| crystal | space group | case | theory | remark | result | experimental value |
|---|---|---|---|---|---|---|
| SnSiC2 | R3m | - | DFT-PBE | - | lowest zone-centre optic mode frequency (negative when imaginary) 168.7 cm⁻¹ | - |
| Ba3 O4 Sr1 | Pm-3m | - | MACE-MPA-0 (machine-learned potential) | - | ω_max(Γ) of the simulation cell 221.4 cm⁻¹ | - |
| C5 Hf4 Zr1 | C2/m | neutral v_C (next to 6 Hf), 30-atom host supercell, chemical potentials taken from the elemental phases | DFT-PBEsol | - | E_f 1.3 eV | - |
| B2 Co3 Ni1 | Fmm2 | - | DFT-PBE | - | volume 9 Å3/atom | - |
| ThOSe | P4/nmm | (100) surface, 8.0 Å film | hybrid DFT (HSE06) | - | conduction band minimum below the vacuum level 2.4 eV | - |
| (010) In1 N4 Sc1 Y2 surface | Cm | d_slab = 8.4 Å | DFT-PBE | - | average nearest-neighbor distance 2.200 angstrom; slab thickness between the outermost nuclei 6.837 angstrom; minimum interatomic distance 2.023 angstrom | - |
| MoC | - | (10-10) film, about 10 Å thick | DFT-PBE | - | electron work function 4.4 eV | - |
| Pt3S2Se4 | P3m1 | neutral S vacancy (site 1 of 2), 36-atom cell | optB88-vdW | - | average DOS within approximately ±0.4 eV of the Fermi level 0.260 states/eV per atom | - |
| Nb1 S4 W1 | Cm | nanosheet, 2L | PBE+D3(BJ) | - | cleavage energy E_cl 0.6 J/m2 | - |
| HfTi3O8 | I-42m | - | DFT (r2SCAN) | - | volume 10 Å3/atom | - |
| Ba (barium) | Fm-3m | (111) surface plane, d_slab = 14.3 Å | DFT (LDA) | - | surface energy γ 0.4 J/m2 | - |
| Cu2 Ga1 O4 Sc1 | P-3m1 | Cd_Cu, x_Cd = 12.5% | DFT-PBEsol | - | lattice parameter along the a axis 3.101 angstrom; c lattice constant 11.56 angstrom; mean dopant–neighbour distance over the 2 closest atoms 2.127 angstrom; lattice volume change on a per-atom basis 2.164 % | - |
| S5 Se3 Zr4 | P1 | - | hybrid DFT (HSE06) | doubtful: it includes the strain energy of another functional's geometry | excess enthalpy over a mechanical mixture of P21/c ZrS2 and P21/c ZrSe2 16.76 meV per atom | - |
| NbWSi4 | C2/m | - | DFT (LDA) | - | average DOS within approximately ±0.2 eV of the Fermi level 0.261 states/eV per atom | - |
| As1 H1 Mg2 | P4/mmm | Se_As, 1 of 8 replaced | PET-MAD-S 1.6 (machine-learned potential) | - | substitutional energy -0.9 eV | - |
| Cs2PtCl5F | I4mm | - | r2SCAN+SOC | doubtful | hole effective mass (harmonic mean over directions) 4.711 m0 | - |
| Pt (platinum) | Fm-3m | (001) surface plane, d_slab = 9.9 Å | PET-OMAD-S (machine-learned potential) | - | surface energy γ 2.1 J/m2 | Pt (Fm-3m): mean surface energy 2.28 J/m² (at the melting point) |
| S1 Te1 Zn2 | R3m | neutral S_Te, 28-atom host supercell, chemical potentials taken from the elemental phases | DFT-PBEsol | - | E_f -1.0 eV | - |
| MnO2 (manganese dioxide) | P42nm | P_O, 1 of 24 replaced | DFT-PBE | - | lattice parameter along the a axis 4.545 angstrom; c lattice constant 2.908 angstrom; mean dopant–neighbour distance over the 3 closest atoms 1.640 angstrom; lattice volume change on a per-atom basis 6.649 % | - |
| Mg4 Sr1 Ti1 | P-6m2 | neutral Mg_Ti, 36-atom host supercell, chemical potentials taken from the elemental phases | PET-OMat-S (machine-learned potential) | - | E_f -0.9 eV | - |
| Sb2S3 (antimony trisulfide) | R-3m | nanosheet, 1-layer | DFT (LDA) | - | electron effective mass m* 0.15 m0 | - |
| B4 Cd1 Sn1 | Pmmm | As_Sn, x_As = 12.5% | DFT (r2SCAN) | - | lattice parameter along the a axis 3.100 angstrom; lattice parameter b 4.219 angstrom; c lattice constant 5.416 angstrom; mean dopant–neighbour distance over the 12 closest atoms 2.736 angstrom; lattice volume change on a per-atom basis 1.080 % | - |
| (11-20) Al1 As1 Ga1 Sb1 surface | P3m1 | d_slab = 8.5 Å | DFT (LDA) | doubtful: it includes the strain energy of another functional's geometry | surface energy γ 0.6 J/m2 | - |
| (110) Co1 Fe2 Ni1 surface | Pmmm | d_slab = 6.1 Å | DFT-PBEsol | doubtful | average DOS within approximately ±0.2 eV of the Fermi level 1.095 states/eV per atom; spin polarization near the Fermi level -66.42 % | - |